Calculated properties

* intermediate in the gas-phase protonolysis reaction Ta(OH)3I2 + H2O → Ta(OH)4I + HI, on the singlet surface, old H-O bond retained and new Ta-O bond formed, other reacting bonds absent: r2SCAN-D4//ωB97X-D3(BJ) (remark: not checked against measurements) enthalpy at 298 K relative to the separated reactants -31.4 kJ/mol
* Me3SiNMe2/Cu(110) (clean surface), intact molecule, surface coverage 0.93 nm^-2: r2SCAN+rVV10 net Bader charge on the adsorbate -0.01 e, work function change on adsorption -1.22 eV
* platinum dialuminide [Fm-3m, no. 225], potassium diffusing by the vacancy mechanism, replacing aluminum, with an aluminum-site vacancy as its partner: DFT (r2SCAN) (remark: not checked against measurements; the host rearranges differently round the pair and the lone vacancy) solute-vacancy binding energy (positive if they attract) 1.59 eV
* a 6-atom Mg cluster on monolayer h-BN, lowest form found, unreacted with the surface: r2SCAN+rVV10 (remark: this method missed its lab check; a larger cell may hold a lower, longer shape) binding energy per atom against isolated adatoms (positive if bound) 0.43 eV, energy to detach one atom as an isolated adatom 0.56 eV, energy per atom relative to the bulk metal 1.25 eV, binding energy per atom against free atoms (positive if bound) 0.57 eV, energy to split into adsorbed clusters of 4 and 2 atoms 0.85 eV, energy to split into adsorbed clusters of 3 and 3 atoms 1.32 eV
* 3C-SiC [F-43m], Be on Si's site, net spin 1 μB at charge -1 and 0 μB at charge -2: hybrid DFT (HSE06) (remark: such barriers missed their lab check, and real ones can be far lower) classical capture barrier from the configuration-coordinate curves (electron capture at charge -1) 0.02 eV, Marcus capture barrier (electron capture at charge -1) 0.05 eV, Marcus capture barrier (hole capture at charge -2) 0.13 eV
* Al3Lu [Pm-3m], added Lu atom, having taken the site of one Al, which it pushed off: RPBE + dilute-defect thermodynamics (remark: not checked against measurements) effective formation energy at low temperature (stoichiometric crystal) 3.32 eV
* CH3CH2OH* → CH3CH2O* + H* step on Mo(110) with a PhCH3 precoverage of 1.1 nm⁻², surface cell area 1.75 nm²: harmonic transition-state theory on optB88-vdW//rev-vdW-DF2 (remark: the same calculation in rev-vdW-DF2 missed its lab check on clean surfaces' barriers; any barrier to entering the layer is left out) log10 of the reaction probability per collision from the gas (300 °C, if the layer doesn't block it) 0.0
* Cl_O in low-density a-InGaZnO4 (5.53 g/cm³), oxygen position formerly bound to gallium (1.86 Å), zinc (1.96 Å) and indium (2.11 Å): HISS (remark: a learned potential made the glass; not checked against measurements; one site in one model) Fermi level, counted upwards from the conduction band minimum, at which the ion takes two electrons and parts into a neutral O vacancy and a distant ion (charge +1) 0.43 eV
* ZrC [Fm-3m], in tension along [110], other stresses relaxed: DFT (r2SCAN) (remark: past the first instability in r2SCAN) strain energy (at 30% tensile strain) 866.0 meV/atom, strain energy (at 32.5% tensile strain) 967.2 meV/atom, strain energy (at 35% tensile strain) 1066.7 meV/atom, strain energy (at 37.5% tensile strain) 1163.2 meV/atom
* the reaction cyclo[C(CH2)CHCHCHCH]* → cyclo[C(CH)CHCHCHCH]* + H* on Ir(100): optB88-vdW//rev-vdW-DF2 (remark: not checked against measurements) reaction energy (each species adsorbed separately) 0.23 eV
* amorphous In-Ga-O with In:Ga = 1:5, O atom (bonded to 3 Ga; 2.85 Å from the defect) at interstitial H (charge -1; as a hydroxyl; nearest metals Ga at 2.2 Å, Ga at 2.4 Å, In at 2.7 Å, In at 3.0 Å and Ga at 3.2 Å): LAK on r2SCAN geometries (remark: such values missed their lab check; a learned potential made the glass; metals trap two of the electrons, and in HSE06 such forms are almost never as stable as charge +1; includes a lasting rearrangement of the glass) quadrupole coupling C_Q of ¹⁷O 4.45 MHz
* gaseous MoCl3(NCMe)2, name: bis(acetonitrile)trichloromolybdenum: binary-encounter-Bethe (BEB) theory on G0W0 levels//ωB97X-D3(BJ) (remark: not checked against measurements) peak total electron-impact ionization cross section 31.8 Å², electron energy at the peak of the ionization cross section 68 eV
* amorphous Ga-Zn-O with Ga:Zn = 2:1, O atom (bonded to 3 Ga and 1 Zn at 1.90 to 2.05 Å), undefected host, quenched structure no. 4: HSE06 on r2SCAN geometries (remark: such values missed their lab check; a learned potential made the glass) quadrupole coupling C_Q of ¹⁷O 2.06 MHz
* zinc-blende Si0.5Ge0.5, W_Si, an ordered alloy, charge 0, spin 1, about Td symmetry, nucleus: W with 4 Ge at 2.48 to 2.49 Å, part of the defect and with the most spin: DD-PBE0 on HSE06 geometries (remark: transition-metal guests' couplings missed their lab check; much of the isotropic part may be the PAW potential's error; the PAW potential made test molecules' isotropic parts too large; the orbital term is left out, and may be large; the isotropic part lacks core polarization) isotropic ¹⁸³W hyperfine coupling a -47.4 MHz
* amorphous Ta2O5 with one added Ag atom, ensemble mean over amorphous models, lowest-energy site in each: DD-PBE0 on r2SCAN geometries (remark: not checked against measurements; a learned potential made the glass; charge or spin leaves the guest in some cells; a charge between them is left out, as it didn't stay on the guest) transition level above valence band (+1/-1) 4.61 eV
* B20 ruthenium monosilicide, Pt_i: DFT (r2SCAN) Bader charge of the Pt atom (defect charge +1) -2.17 e, Bader charge of the Pt atom (defect charge -1) -2.26 e, Bader charge of the Pt atom (defect charge -2) -2.33 e
* amorphous SiO2 with 1.4 free OH groups per nm², one impact of a neutral 25 eV Xe atom, perpendicular impact, aimed 0.34 Å laterally from an O atom lying 0.6 Å beneath the top and 1.46 Å from a Si atom 1.2 Å beneath the top, 0 K slab: RPBE on r2SCAN geometries (remark: not checked against measurements; a longer run might end differently; one trajectory, not a mean; a learned potential made the glass) lasting energy change (of the relaxed slab holding the Xe and whatever left it, at rest, over the untouched slab and the free projectile) 0.33 eV
* HfZrO4 [Pc], F on O's site next to La on Zr's site, polar orthorhombic phase, Hf and Zr in alternate (001) planes, charge +1, spin 1/2, on the O site with 2 Hf and 1 Zr at a mean 2.11 Å, about C1 symmetry, nucleus: F with 2 Hf at 2.11 to 2.19 Å and 1 La at 2.47 Å, part of the defect, 3.42 Å from the atom with the most spin: r2SCAN on HSE06 geometries (remark: a lower, rearranged state exists) net spin on the atom (in its Voronoi cell) 0.000 electrons
* oxygen vacancy with an added hydrogen atom near the interface of Al2O3 deposited on cation-terminated In0.5Ga0.5As(001), 0.1 Å deep in In0.5Ga0.5As, from interface 1 at its cation-terminated top (001) face bordering Al2O3: hybrid DFT (HSE06) (remark: one site in one model; the passivant doesn't stay bonded at the defect) net spin moment (charge state -1) 0.00 μB, length of the H atom's shortest bond, to O (charge state -1) 0.974 Å, intrinsic atomic orbital (IAO) charge of the H atom (charge state -1) 0.37 e
* ZrO2 in the monoclinic P21/c phase, Gd substituting on 12.5% of cation sites and F on 6.25% of anion sites, unstressed, disorder represented by a single Zr28Gd4O60F4 quasirandom cell: HSE06 on r2SCAN+rVV10 geometries (remark: not checked against measurements; 4f levels left out) calculated band gap (counting any defect levels) 5.35 eV
* hexagonal lanthana [P-3m1, no. 164], F_O–Vac_O, charge -2, spin 3/2, on the O site with 6 La at a mean 2.73 Å and the O site with 4 La at a mean 2.39 Å, about Cs symmetry, nucleus: O with 4 La at 2.30 to 2.43 Å, 2.43 Å from the atom with the most spin, mean of 2 alike: hybrid DFT (HSE06) (remark: the ground state is unsure) net p spin on the atom (in its PAW sphere) 0.023 electrons
* diamond cubic silicon [Fd-3m, no. 227], Au_Si–Li_i, charge -1, spin 1/2, about C1 symmetry, nucleus: Au with 4 Si at 2.35 to 2.44 Å and 1 Li at 2.44 Å, part of the defect, 2.44 Å from the atom with the most spin: r2SCAN on HSE06 geometries net spin on the atom (in its Voronoi cell) 0.178 electrons
* rutile GeO2 (P42/mnm) containing 1.5×10²¹ cm⁻³ substitutional Ce on Ge sites (4.17% site fraction), neutral dopants in periodic images, cell of undoped host at r2SCAN, D2h, no SOC: LAK on r2SCAN geometries (remark: not checked against measurements; another form is close in energy, and other methods may prefer it) calculated mean energy of the second-lowest Ce f level in the gap (above the valence band edge) 3.09 eV, calculated bottom of the second-lowest Ce f level in the gap (above the valence band edge) 3.02 eV, calculated top of the second-lowest Ce f level in the gap (above the valence band edge) 3.16 eV, filling of the second-lowest Ce f level in the gap 0.0 %, share on Ce of the second-lowest Ce f level in the gap 97 %
* B-O bond cleavage in B(OH)2-OSi(OH)3 (a borosilicate glass cluster model) by F⁻ in aqueous solution, plus 6 explicit H2O, etchant conc. 1 M, proceeding associatively: ωB97M-V/C-PCM//B3LYP-D4 (remark: this method missed its lab check) Gibbs energy of the reactant complex relative to the separated reactants (25 °C) -3.6 kJ/mol, Gibbs energy of the first transition state relative to the separated reactants (B-F forms, 25 °C) 19.5 kJ/mol, Gibbs energy of the intermediate relative to the separated reactants (adduct, 25 °C) -15.1 kJ/mol, Gibbs energy of the second transition state relative to the separated reactants (B-O breaks, 25 °C) 42.2 kJ/mol, Gibbs energy of the product complex relative to the separated reactants (25 °C) -0.9 kJ/mol
* monoclinic hafnia [P21/c, no. 14], Sn_Hf–H_i, μ_tot(q = 0) = 1 μB, μ_tot(q = -1) = 0 μB, q = -1 in a metastable atomic configuration: hybrid DFT (HSE06) (remark: one charge is never the lowest (negative U); such values missed their lab check) relaxation energy (charge 0, from the geometry of charge -1) 1.20 eV, Huang Rhys factor (charge 0, from the geometry of charge -1) 23, effective phonon energy (charge 0, along the 0/-1 configuration coordinate) 47 meV, relaxation energy (charge -1, from the geometry of charge 0) 1.14 eV, Huang Rhys factor (charge -1, from the geometry of charge 0) 23, effective phonon energy (charge -1, along the 0/-1 configuration coordinate) 43 meV
* O vacancy with added N near the interface of orthorhombic Hf0.5Zr0.5O2(100) on amorphous Al2O3, distance from interface 1 into the amorphous Al2O3: 0.7 Å: TASK (remark: one site in one model; the glass itself may hold the carrier; the passivant doesn't stay bonded at the defect; the same calculation in HSE06 missed its lab check) transition level above valence band of orthorhombic Hf0.5Zr0.5O2 (+5/+4) 0.90 eV, transition level above valence band of orthorhombic Hf0.5Zr0.5O2 (+5/+3) 0.66 eV
* amorphous In-Ga-O with In:Ga = 2:1, O atom (bonded to 3 In; 2.72 Å from the defect) at an O vacancy with one H 4.3 Å away (charge -1; as H on metal; the missing O was bonded to 2 In and 1 Ga; the metals nearest to the vacant site are In at 1.8 Å, In at 2.0 Å, In at 2.2 Å, In at 2.3 Å and In at 3.8 Å): LAK on r2SCAN geometries (remark: such values missed their lab check; a learned potential made the glass; it may ionize in a larger cell; metals trap two of the electrons, and in HSE06 such forms are almost never as stable as charge +1) quadrupole coupling C_Q of ¹⁷O 5.59 MHz
* amorphous In-Zn-O with In:Zn = 1:3, O atom (bonded to 4 Zn; 2.88 Å from the defect) at interstitial H (charge -1; as a hydroxyl; nearest metals Zn at 2.3 Å, Zn at 2.5 Å, Zn at 2.7 Å, In at 2.7 Å and In at 2.7 Å): HSE06 on r2SCAN geometries (remark: such values missed their lab check; a learned potential made the glass; it may ionize in a larger cell; metals trap two of the electrons, and in HSE06 such forms are almost never as stable as charge +1) quadrupole coupling C_Q of ¹⁷O 2.61 MHz
* diamond-cubic germanium, Mn_i, defect charge +1, spin quantum number S = 2, quasi-C3v symmetry, lattice fixed at experiment: hybrid DFT (HSE06) net spin on all the Ge atoms 0.04 electrons, net spin on all the Mn atoms 3.96 electrons
* Si(CH3)4 + SiF2 → CH3Si(CH3)2SiF2CH3 (insertion, gas phase): PW6B95-D3(BJ)//ωB97X-D3(BJ) reaction enthalpy at 298 K -133.7 kJ/mol
* amorphous In-Zn oxide (In:Zn = 2:1), Zn atom (bonded to 4 O; 3.64 Å from the defect) at interstitial H (charge -1; as a hydroxyl; nearest metals Zn at 2.4 Å, In at 2.8 Å, In at 2.9 Å, In at 3.0 Å and In at 3.1 Å): DFT (r2SCAN) (remark: not checked against measurements; a learned potential made the glass; metals trap two of the electrons, and in HSE06 such forms are almost never as stable as charge +1; without the cell's charged background, about 0.2 eV higher per unit of positive charge; with the core hole its sign may differ) initial-state Zn 1s binding-energy shift (relative to its element's mean in the defect-free film) 0.11 eV, initial-state Zn 1s binding-energy shift (relative to the same atom without the defect) 0.10 eV
* normal Si–Si bond plus one extra N atom near the interface of SiO2 with Si0.5Ge0.5(001) pseudomorphically strained to Si, 1.6 Å from interface 1 on the Si0.5Ge0.5 side: DFT (r2SCAN) (remark: one site in one model; the defect moves or rebonds away from this site; its rebonding leaves an atom further out short of a bond; the same calculation in HSE06 missed its lab check) transition level above valence band of Si0.5Ge0.5 (+1/-1) 0.21 eV